First-principles data

an O vacancy near the interface of HfO2 on GaN(0001), 3.3 Å into the amorphous HfO2 from interface 1, the Ga face, (0001), of GaN against HfO2, at a site bonded to 4 Hf, Fermi level at the VBM of GaN, against O2 molecules
functional: HISS
remark: one site in one model; not converged with the cell's size; not checked against measurements
formation energy of the defect with charge q = 0: 6.90 eV
formation energy of the defect with charge q = -2: 15.54 eV

interstitial C near the interface of SiO2 on the polar faces of 4H-SiC (model 3), 3.6 Å into the 4H-SiC from interface 2, the C face, (000-1), of 4H-SiC against SiO2, bonded to 1 C + 3 Si at charge +2, bonded to 1 C + 3 Si at charge -2
functional: HSE06
remark: one site in one model; includes a wider rearrangement of the stack; its depth differs with its charge; this method missed its lab check; includes rebonding
vertical transition level for charge 0 to -1 above the VBM of 4H-SiC: 2.96 eV
relaxation energy after the vertical transition from charge 0 to -1: 1.32 eV
vertical transition level for charge -1 to 0 above the VBM of 4H-SiC: 0.30 eV
relaxation energy after the vertical transition from charge -1 to 0: 1.34 eV
mass-weighted atomic displacement on charge capture or emission, ΔQ (0/-1): 17.5 amu^½ Å

platinum (Fm-3m), Ni-vacancy complex, in the lowest-energy configuration along its migration path
functional: PBEsol
remark: a rival form or path lies close; this method missed its lab check
P_min, lowest principal value of the elastic dipole tensor Pij (P > 0 for expansion): -19.1 eV
median of the three elastic dipole tensor eigenvalues (positive when the crystal tends to expand): -19.0 eV
largest eigenvalue of the defect force-dipole tensor (positive when the defect expands the lattice): -19.0 eV

HfC (Fm-3m), W migration by the vacancy mechanism, on Hf's site, paired with a vacancy of Hf, rich limits set by the pure elements or spontaneous vacancies, ignoring other compounds
functional: PBEsol on r2SCAN geometries
remark: the same calculation in r2SCAN missed its lab check; a lower path may be missing; diffusion in real samples may be far faster
Ea for diffusion, equilibrium cv, Hf-rich: 13.73 eV
Ea for diffusion, equilibrium cv, C-rich: 12.52 eV

clean InN(0001)-2×2 with In adatoms, reaction GaH(g) → GaH* (adsorption of a growth species), 1.30 nm² cell
functional: r2SCAN+rVV10
remark: not checked against measurements
adsorption energy E_ads (negative if bound): -2.80 eV

pristine monoclinic HfO2(-111), one impact of a neutral 25 eV Ar atom, incidence at 30° to the normal, projectile path 0.55 Å from Hf 1.2 Å under the surface top and 1.68 Å from O 0.6 Å under the surface top, 0 K slab, depths from the highest atom of the host, negative above it
functional: r2SCAN molecular dynamics
remark: one trajectory, not a mean
Ek(slab) after 37 fs: 9.59 eV
Ek(slab) after 45.6 fs: 9.44 eV
Ek(slab) after 54.2 fs: 7.64 eV
Ek(slab) after 62.7 fs: 6.39 eV
Ek(slab) after 71.1 fs: 5.79 eV
Ek(slab) after 79.6 fs: 5.49 eV

Si3H8* → SiH3SiHSiH3* + H* on Si-terminated IrSi(011) (b < a < c) with 5.1 F nm⁻² preadsorbed, in-plane cell area 1.57 nm²
functional: rev-vdW-DF2
remark: not checked against measurements; an adsorbed state may be short-lived; it may split as it lands; a bond is so stretched that an adsorbate may be little more than its pieces
reaction energy for separately adsorbed reactants and products: -1.92 eV

amorphous mixed oxide of indium, gallium and zinc in the atomic proportions 1:3:6, O atom (bonded to 2 Ga and 2 Zn; 2.83 Å from the defect) at interstitial H (charge -1; as H on metal; nearest metals Zn at 1.7 Å, Ga at 1.9 Å, Zn at 2.1 Å, Ga at 2.4 Å and Zn at 2.9 Å)
functional: r2SCAN
remark: not checked against measurements; a learned potential made the glass; usually not the lowest form at this charge; without the cell's charged background, about 0.2 eV higher per unit of positive charge; with the core hole its sign may differ
initial-state oxygen 1s core-electron binding energy minus its mean value in the film without defects: 0.69 eV
O 1s binding energy shift in the initial-state approximation, relative to the same atom without the defect: -0.09 eV

amorphous Ga-Zn oxide (Ga:Zn = 2:1), Zn atom (bonded to 4 O; 3.00 Å from the defect) at an O vacancy holding one H (charge +1; as H on metal; the missing O was bonded to 2 Ga and 1 Zn; nearest metals Ga at 1.7 Å, Zn at 3.0 Å, Ga at 3.0 Å, Ga at 3.2 Å and Ga at 3.5 Å)
functional: r2SCAN
remark: not checked against measurements; a learned potential made the glass; includes a lasting rearrangement of the glass; without the cell's charged background, about 0.2 eV higher per unit of positive charge; with the core hole its sign may differ
initial-state zinc 1s core-electron binding energy minus its mean value in the film without defects: 0.01 eV
Zn 1s binding energy shift in the initial-state approximation, relative to the same atom without the defect: 0.88 eV

OH-terminated α-cristobalite SiO2(101) bearing 4.9 single Si–OH groups per square nanometer, Si atom (in C4H12NO3Si; bonded to 2 H and N, and to O of the surface) of the adsorbed product of the step O-SiH2(NEt2)* + O3 → O-SiH2(NEtCHMe-OOOH)* (earlier: SiH2(NEt2)2 binds at O-H and loses NEt2 as HNEt2), surface coverage 0.61 nm⁻²
functional: PBEsol ΔSCF on r2SCAN+rVV10 geometries
remark: not checked against measurements; the product may have lower forms
ΔEB(Si 2p3/2) referenced to Si bonded to 2 H and 2 N in gas-phase SiH2(NEt2)2: 1.08 eV

monoclinic gallium(III) oxide, Ga-site Ca, at the Ga site with 6 O neighbors (average distance 2.00 Å), spin moment 1 μB in the 0 charge state and 0 μB in the -1 charge state
functional: HSE06
remark: the host also self-traps holes; such energies were too low in their lab check
vertical photoionization energy for hole emission from charge state 0: 2.08 eV

hexagonal lanthana, O-site F adjacent to La-site Si, charge 0, on the O site with 4 La at 2.37 to 2.45 Å, atom: F with 3 La at 2.46 to 2.50 Å and 3 O at 2.80 to 3.08 Å, part of the defect
functional: r2SCAN ΔSCF
remark: such values missed their lab check, which had only other elements
F 1s core-level binding energy shift relative to substitutional F on the O site in charge state +1: -0.71 eV
initial-state F 1s binding-energy shift with respect to the F_O defect with charge +1: -0.73 eV
core-hole screening contribution to the F 1s binding-energy shift with respect to substitutional F_O with charge +1: 0.02 eV

copper (Fm-3m), ordered W-for-Cu substitution (1 per 16 Cu sites), neutral Im-3m Cu15W cell, [110] uniaxial tensile loading, all other stresses relaxed to zero
functional: r2SCAN
strain energy at 1% tensile strain: 0.5 meV atom⁻¹
strain energy at 2.5% tensile strain: 2.8 meV atom⁻¹
strain energy at 5% tensile strain: 9.5 meV atom⁻¹
strain energy at 6.2% tensile strain: 13.5 meV atom⁻¹
strain energy at 6.9% tensile strain: 15.7 meV atom⁻¹
strain energy at 7.5% tensile strain: 17.6 meV atom⁻¹

Sb2Te3, recoiling Te atom, tetradymite structure, bonded to 3 Sb, 140-atom cell at 0 K, at r2SCAN+rVV10's lattice, kicked along [0.68 -1 0.32 0.05], 28° from pointing at a bonded neighbour, on a line that passes 1.2 Å from the Te atom 4.1 Å ahead, one trajectory after a recoil of 18.8 eV
functional: r2SCAN molecular dynamics
time to peak potential energy: 225.0 fs
PKA displacement magnitude Δr at maximum E_pot: 3.31 Å
minimum Sb–Sb distance reached in the cell: 2.92 Å
shortest Sb-Te interatomic distance in the supercell during the trajectory: 2.08 Å
minimum Te–Te distance reached in the cell: 2.22 Å

palladium silicide (P-62m), Fe2P-type crystal, [0001] tensile test, cell otherwise free to relax
functional: r2SCAN
remark: past the first instability in r2SCAN
strain energy at 27.5% tensile strain: 247.1 meV atom⁻¹
strain energy at 30% tensile strain: 288.6 meV atom⁻¹
strain energy at 32.5% tensile strain: 331.2 meV atom⁻¹
strain energy at 35% tensile strain: 374.5 meV atom⁻¹
strain energy at 37.5% tensile strain: 418.4 meV atom⁻¹
strain energy at 40% tensile strain: 462.5 meV atom⁻¹

vacancy-compensated In-doped Pca2₁ HfO2, In on 6.25% of cation sites and vacancies on 1.56% of O sites, (111) film with εxx = εyy = +2% in the film plane, one Hf30In2O63 SQS supercell, homogeneous reversal, former spacer layers carrying the polarization afterwards and former polar layers acting as spacers
functional: LDA
remark: the same calculation in r2SCAN+rVV10 missed its lab check; another path to the same state is lower; real films switch at far lower fields
theoretical intrinsic coercivity from the steepest slope of the polarization-reversal path, forward: 18.0 MV/cm
Ec (intrinsic, max. path slope, backward): 13.9 MV/cm

CuCl(110) slab, reaction Cu* + NH3(g) → Cu(NH3)* at a top Cu atom (originally bonded to 3 Cl), surface area of 1.60 nm² per cell
functional: r2SCAN+rVV10
remark: not checked against measurements; the whole slab distorted, so it may not be the real surface
energy change on ligand uptake: -0.99 eV

diamond cubic silicon, substitutional C adjacent to the F interstitial, N↑ − N↓ equivalent to 0 μB at q = +1 and 1 μB at q = 0
functional: HISS
remark: one charge is never the lowest (negative U); such values missed their lab check
Franck–Condon energy EFC in final charge state +1, from the ground-state geometry of initial charge state 0: 0.26 eV
Huang–Rhys factor in charge state +1, starting from the geometry of charge state 0: 7.3
effective phonon energy at charge +1, +1/0 configuration coordinate: 36 meV
effective phonon energy at charge 0, +1/0 configuration coordinate: 24 meV
0 K emission peak width (FWHM) for capture of a VBM hole by the 0 charge state: 0.24 eV

gaseous MnCp(CO)2(NCMe), name: (acetonitrile)dicarbonyl(cyclopentadienyl)manganese
functional: binary-encounter-Bethe (BEB) theory on Hartree-Fock orbitals with an ωB97M-V threshold
remark: not checked against measurements
total cross section for ionization by electron impact at 50 eV: 23.3 Å²
total cross section for ionization by electron impact at 70 eV: 25.5 Å²
total cross section for ionization by electron impact at 100 eV: 25.6 Å²
total cross section for ionization by electron impact at 200 eV: 21.5 Å²
total cross section for ionization by electron impact at 500 eV: 13.2 Å²
total cross section for ionization by electron impact at 1000 eV: 8.14 Å²

amorphous indium zinc oxide with an atomic In:Zn ratio of 2:1, O atom (bonded to 3 In; 3.65 Å from the defect) at an O vacancy (charge 0; the missing O was bonded to 3 In; nearest metals In at 1.7 Å, In at 2.1 Å, In at 3.4 Å, In at 3.6 Å and In at 3.8 Å)
functional: r2SCAN
remark: not checked against measurements; a learned potential made the glass; it may ionize in a larger cell; with the core hole its sign may differ
initial-state oxygen 1s core-electron binding energy minus its mean value in the film without defects: -0.64 eV
O 1s binding energy shift in the initial-state approximation, relative to the same atom without the defect: -0.07 eV

O vacancy in amorphous In2O3 (in cells of 150 atoms)
functional: HSE06 (relaxed in HSE06)
remark: a learned potential made the glass; probably too shallow; leaves out levels buried in the valence band; some of its traps are shallow in r2SCAN, and may ionise in a larger cell
site-to-site standard deviation of the filled Kohn-Sham defect level, q = 0: 0.28 eV

gas-phase dissociative ionization e⁻ + RuH(iPr-amd)(CO)2 → Ru(iPr-amd)(CO)2 + H⁺ + 2 e⁻, iPr-amd: N,N'-diisopropylacetamidinato
functional: r2SCAN-D4//ωB97X-D3(BJ)
remark: not checked against measurements
thermodynamic threshold energy at 0 K: 16.44 eV

gaseous AsOF3, name: trifluorooxoarsenic
functional: binary-encounter-Bethe (BEB) theory on Hartree-Fock orbitals with an ωB97M-V threshold
remark: this method missed its lab check
σ_max (total electron-impact ionization): 6.54 Å²

amorphous La2Si2O7, one N2 molecule, at one cell's bottleneck, in a ring of 4 La, 1 Si and 5 O atoms, centred 0.95 Å from the nearest atom of the undisturbed glass, closest contact N to O 2.40 Å
functional: r2SCAN on r2SCAN+rVV10 geometries
remark: not checked against measurements; a learned potential made the glass; bonds of the glass change; a lower path may be missing
permeation activation energy EP (maximum along the most favorable pathway through the glass, measured from the free gas): 2.70 eV
migration barrier from the lowest-energy site to the highest saddle point on the most favorable path through the glass: 1.86 eV

the aqueous equilibrium [Cd(H2O)7]²⁺ + C10H12N2O8⁴⁻ ⇌ [Cd(C10H12N2O8)(H2O)]²⁻ + 6 H2O, ligand, in any protonation state: ethylenediaminetetraacetate
functional: ωB97M-V/C-PCM//B3LYP-D4 with no outer waters
remark: the same calculation in ωB97M-V/SMD missed its lab check
log K for binding at 25 °C: 53.8

AlI3(ad) → AlI2(ad) + I(ad) on Al/Sc-terminated Al3Sc(111) precovered with 16.4 × 10¹⁴ Al atoms/cm², in-plane cell area 1.16 nm²
functional: r2SCAN+rVV10//rev-vdW-DF2
remark: the same calculation in rev-vdW-DF2 missed its lab check on clean surfaces' barriers; the surface itself rearranges; counts from the reactant's rearranged layer
ETS − E(gas-phase reactant): -2.00 eV
transition-state destabilization relative to the clean surface, both energies referenced to the gas (positive = less stable): 0.35 eV

Mn substituting for Ni at the Σ9 (221)[1-10] symmetric tilt grain boundary in CsCl-type NiAl, 4.06 solute atoms per nm²
functional: r2SCAN + Landauer transport
remark: this method missed its lab check on pure metals' clean boundaries; a lower structure may exist; the functionals differ widely on the added resistance; what a magnetic solute adds depends strongly on the functional; may not be converged
spin-up areal resistance: 2.03 fΩ m²
specific resistance for spin-down electrons: 3.02 fΩ m²

Ru substitutional for Mo at the C11b MoSi2 (211) twin boundary, 1 solute atom per 0.85 nm²
functional: r2SCAN
remark: not checked against measurements
E_seg,min (from a substitutional site in bulk MoSi2, negative if bound): -0.55 eV

cleavage of Al(CH3)2F* into Al(CH3)2* + F* on a D0₂₃ ZrAl3(110) slab terminated by Al
functional: rev-vdW-DF2
remark: this method missed its lab check
transition-state energy relative to the adsorbed reactant: 0.48 eV
ETS − E(gas-phase reactant): -1.05 eV

polar Pca2₁ ZrO2 with cation-site La and anion-site H fractions of 6.25% and 3.12% respectively, zero stress, single Zr30La2O62H2 SQS cell, homogeneous polarization switching with polar and spacer layers interchanged
functional: r2SCAN
remark: not checked against measurements
transition-state energy for polarization switching, relative to the initial polar state: 55.8 meV per formula unit
relative energy of the reversed state (initial state = 0, dopants not redistributed): 32.3 meV per formula unit
ferroelectric polarization Ps along c, half of the total reversal 2P_s: 47.2 μC cm⁻²

gaseous TaCl4(NiPr2), name: tetrachloro(diisopropylamido)tantalum
functional: G0W0@ωB97X-D3(BJ)//ωB97X-D3(BJ)
remark: not checked against measurements
binding energy of occupied level 31 counted down from the HOMO, degenerate levels counted once: 28.6 eV

amorphous gallium zinc oxide with an atomic Ga:Zn ratio of 1:1, Ga atom (bonded to 5 O at 1.85 to 1.99 Å), undefected host, quenched structure no. 3
functional: LAK on r2SCAN geometries
remark: such values missed their lab check; a learned potential made the glass
⁷¹Ga quadrupolar coupling constant C_Q: -8.2 MHz